formula	space group	system	functional	remark	result
perovskite yttrium scandate	-	scandium self-interstitial	r2SCAN with HSE06 band edges	further charges may be stable	N_unpaired (q = +3) 0.00; N_unpaired (q = +2) 1; N_unpaired (q = +1) 0.00; N_unpaired (q = 0) 1
RbLaW2O8	C2/m	V on W's site, site 4i at 0.3 0 0.07	r2SCAN with HSE06 band edges	-	N_unpaired (q = +2) 1; N_unpaired (q = +1) 0.00; N_unpaired (q = -1) 0.00; N_unpaired (q = -2) 1
HfNa₂O₇Si₂	P1̄	vacancy on the sodium sublattice, Wyckoff position 2i (0.24, 0.39, 0.11)	r2SCAN with HSE06 band edges	further charges may be stable	N_unpaired (q = 0) 1; N_unpaired (q = -1) 0.00
yttrium oxytelluride	I4/mmm	yttrium self-interstitial	r2SCAN with HSE06 band edges	further charges may be stable	N_unpaired (q = +3) 0.00; N_unpaired (q = +2) 1; N_unpaired (q = +1) 0.00
SrCa2Se3	P-3m1	La on Ca's site	r2SCAN+rVV10 with HSE06 band edges	-	N_unpaired (q = +1) 0.00; N_unpaired (q = 0) 1
ordered Ga₀.₂₅Al₀.₇₅N	Cm	vacancy on the gallium sublattice	r2SCAN with HSE06 band edges	-	N_unpaired (q = +3) 0.00; N_unpaired (q = +1) 0.00; N_unpaired (q = 0) 3; N_unpaired (q = -1) 2; N_unpaired (q = -2) 1; N_unpaired (q = -3) 0.00
alpha-magnesium pyrovanadate	-	oxygen self-interstitial	r2SCAN with HSE06 band edges	-	N_unpaired (q = +2) 2; N_unpaired (q = 0) 0.00; N_unpaired (q = -2) 0.00
ordered Cd₀.₅Zn₀.₅Se	R3m	vacancy on the zinc sublattice	r2SCAN+rVV10 with HSE06 band edges	-	N_unpaired (q = -1) 1; N_unpaired (q = -2) 0.00
MoO3-II	P21/m	C on O's site, site 2e at 0.23 0.25 0.45	r2SCAN+rVV10 with HSE06 band edges	-	N_unpaired (q = +4) 0.00; N_unpaired (q = +3) 1; N_unpaired (q = +2) 0.00; N_unpaired (q = +1) 1
Mg3TeO6	R3	F on O's site, site 9b at 0.05 0.37 0.28	r2SCAN with HSE06 band edges	-	N_unpaired (q = +1) 0.00; N_unpaired (q = 0) 1; N_unpaired (q = -1) 0.00
Ag2O3	Fdd2	O vacancy, site 16b at 0.02 0.33 0.12	r2SCAN with HSE06 band edges	further charges may be stable	N_unpaired (q = +2) 0.00; N_unpaired (q = +1) 1
6H-rubidium magnesium fluoride	-	vacancy on the rubidium sublattice, crystallographic site 4f, x/a = 1/3, y/b = 2/3, z/c = 0.1	r2SCAN with HSE06 band edges	further charges may be stable	N_unpaired (q = 0) 1; N_unpaired (q = -1) 0.00